First-principles data

Calculations on Ti₂CSi (No. 25) with DFT (r2SCAN) (remark: doubtful: it includes the strain energy of another functional's geometry) yield an E_form of -0.4 eV/atom.